Simulation summary

gas-phase reaction Co(Me-amd)2 → Co(Me-amd) + Me-amd, Me-amd: N,N'-dimethylacetamidinato; PBE0-D3(BJ) (remark: not checked against measurements; a ground state's spin is unsure); bond dissociation enthalpy, ΔH_298 393.0 kJ/mol; reaction entropy at 298 K and 1 bar 179 J/(mol K)
amorphous InGaZnO$_{4}$, O atom (bonded to 1 In, 1 Ga and 2 Zn; 2.98 Å from the defect) at an O vacancy holding one H (charge -1; as H on metal; the missing O was bonded to 1 In and 2 Zn; nearest metals Zn at 1.9 Å, In at 2.2 Å, Zn at 2.4 Å, Ga at 3.0 Å and Zn at 3.5 Å); HSE06 on r²SCAN geometries (remark: such values missed their lab check; a learned potential made the glass; metals trap two of the electrons, and in HSE06 such forms are almost never as stable as charge +1); oxygen-17 quadrupolar coupling C_Q 3.52 MHz
electron-induced loss of a singly charged hydrogen cation from gas-phase HOI leaving neutral IO and 2 free electrons; B2GP-PLYP-D3(BJ)//ωB97X-D3(BJ) (remark: not checked against measurements); thermodynamic energy threshold E$_{thr}$ at 0 K 17.73 eV
La-doped wurtzite AlN with La on 33.3% of cation sites, (0001) thin film under 0% biaxial strain, one quasirandom Al$_{32}$La$_{16}$N$_{48}$ supercell; r²SCAN+rVV10 (remark: not checked against measurements); piezoelectrically stiffened longitudinal sound velocity along the c axis 7.12 km/s
gaseous BF(OH)2⁺, doublet, cation of: fluorodihydroxyborane; ωB97X-D3(BJ); B partial atomic charge (Hirshfeld) 0.52 e; F partial atomic charge (Hirshfeld) -0.05 e; Hirshfeld charge per hydroxo ligand 0.27 e; integrated spin density on the B atom (Hirshfeld partitioning) 0.01; integrated spin density on the F atom (Hirshfeld partitioning) 0.00; net Hirshfeld spin on each coordinated OH group 0.51
an S vacancy with added 2 F near the interface of amorphous SiO2 on monolayer MoS2, 1.5 Å into the monolayer MoS2 from interface 1; HISS (remark: one site in one model; the defect moves or rebonds away from this site; includes a wider rearrangement of the stack; not checked against measurements); binding energy (positive if bound) relative to 2 free F atoms (Fermi level at mid-gap of monolayer MoS2) 6.97 eV
α-quartz SiO2 [P3221], C on Si's site next to a vacancy of O, in its lowest form at each charge; r2SCAN (remark: depends on the cell's size; not checked against measurements); V$_{rel}$ (q = -1, E$_{F}$ = VBM) -19.7 Å³; Ω$_{rel}$ for q = -1 with E$_{F}$ at the conduction-band minimum -34.6 Å³
gas-phase dissociative electron attachment e⁻ + tBu-dad → (CH3)3CNCHCHN + tBu⁻, parent molecule: 1,4-di-tert-butyl-1,4-diazabutadiene; PBE0-D3(BJ)//ωB97X-D3(BJ) (remark: not checked against measurements); thermodynamic energy threshold E$_{thr}$ at 0 K 3.24 eV
amorphous In-Ga-Zn oxide (In:Ga:Zn = 4:1:1), O atom (neighbours Ga at 1.91 Å (which has 4 O), Zn at 2.04 Å (4 O), In at 2.14 Å (5 O), In at 2.21 Å (6 O); 3.8 Å from the defect) at an O vacancy (charge +2; the missing O was bonded to 2 In, 1 Ga and 1 Zn; nearest metals Ga at 2.3 Å, In at 2.3 Å, In at 2.5 Å, Zn at 2.7 Å and In at 3.6 Å); r²SCAN ΔSCF (remark: not checked against measurements; a learned potential made the glass; includes a lasting rearrangement of the glass; without the cell's charged background, about 0.2 eV higher per unit of positive charge); O 1s core-level binding energy shift relative to the O average in the defect-free film 0.72 eV
amorphous In-Ga-Zn oxide (In:Ga:Zn = 5:1:6), Zn atom (bonded to 4 O; 3.69 Å from the defect) at interstitial H (charge +1; as a hydroxyl; nearest metals Zn at 2.6 Å, Ga at 2.7 Å, Zn at 2.8 Å, Zn at 2.8 Å and In at 2.9 Å); LAK on r²SCAN geometries (remark: such values missed their lab check; a learned potential made the glass); QCC C_Q for Zn-67 35.2 MHz
clean Si(100)-p(2×2) with buckled dimers, I atom (bonded to Si of the surface) of reacted HI (split into I (on Si) and H (on Si)), adsorption density 0.85 nm⁻²; r²SCAN ΔSCF on r²SCAN+rVV10 geometries (remark: its lab check passed, but had no case like this; other products may be lower); I 3d5/2 XPS binding energy referred to the vacuum level of the surface before adsorption and calibrated to a single measured peak 624.56 eV
HF-induced Si–Cl bond rupture in SiCl$_{2}$(OH)-Cl in aqueous media, explicit solvation by 3 further H2O, 1 mol dm⁻³ etchant, by an associative mechanism; DLPNO-CCSD(T)/CBS//B3LYP-D4 plus ωB97M-V/SMD solvation (remark: this method missed its lab check); Gibbs free energy barrier at 25 °C (largest rise from the reactants or any preceding minimum) 54.6 kJ/mol; log10 of the reaction rate per bond in 1/s from the Eyring equation at 25 °C with 1 M etchant 3.2